Crystal; Symmetry; Case; Functional; Remark; Result; measured
Ba3B2Hf3O12; P-62m; -; SevenNet-0 (machine-learned potential); -; formation energy -3.22 eV/atom; -
BeZn3Te4; I-42m; -2% biaxial strain in the (001) plane; PBEsol; -; "energy relative to the unstrained cell 5.193 meV/atom; mean in-plane stress, positive in tension -1.620 GPa"; -
InGa3Al2N6; Pmm2; -; r2SCAN; without LO-TO splitting; highest zone-center phonon 774 cm-1; -
CrB-type yttrium monosilicide; Cmcm; -; r2SCAN; -; "lattice constant a 4.287 Å; lattice constant b 10.56 Å; lattice constant c 3.838 Å; density 4.471 g/cm³; mean distance to the nearest neighbour 2.727 Å; shortest distance from Si to its first shell of neighbours 2.497 Å"; a = 4.25 Å (on the paper's own axes), density 4.53 g/cm³ (X-ray)
BaLaPd2P2; P-3m1; P = 1.5 GPa; r2SCAN; -; "lattice constant a 4.227 Å; lattice constant c 8.680 Å; density 6.811 g/cm³; mean distance to the nearest neighbour 2.709 Å; shortest distance from Ba to its first shell of neighbours 3.351 Å; longest distance from Ba to its first shell of neighbours 3.400 Å"; -
Mo3Co; Pm-3n; -; r²SCAN+rVV10; -; "density of states within about 0.4 eV of the Fermi level 0.824 states/eV per atom; spin polarisation near the Fermi level -19.84 %; largest spin moment on one atom 1.669 μB"; -
K2GeBr4; C2/m; -; GW (G0W0@PBEsol); -; calculated band gap 3.73 eV; -
LiScC; F-43m; -; PBEsol; -; bulk modulus 112 GPa; -
rock-salt titanium carbide; Fm-3m; -; HSE06; -; density of states within about 0.4 eV of the Fermi level 0.096 states/eV per atom; -
GaAl2N3; Imm2; (001) biaxial strain, ε = +2%; r2SCAN; -; "longest distance from N to its first shell of neighbours 1.974 Å; strain normal to the (001) plane -2.211 %"; -
TiNbN2; I41/amd; -; SevenNet-l3i5 (machine-learned potential); -; formation energy -1.35 eV/atom; -
TiNiAl2; Cmcm; -; HISS; -; volume 14.1 Å³/atom; -
Tl2Ti2O7; C2/m; -; r²SCAN+D3(BJ)-ATM; -; calculated band gap 2.22 eV; -
TiAu4; I4/m; uniaxial [100] strain of -1.5%; EAM (force field); without LO-TO splitting; highest zone-center phonon 191 cm-1; -
lithium aluminum disulfide (LiAlS2); R-3m; -; PBEsol; -; formation energy -1.29 eV/atom; -
PbHgS2; Amm2; -; WC; -; "density of states within about 0.2 eV of the Fermi level 0.421 states/eV per atom; mean Fermi velocity 3.603 10⁵ m/s"; -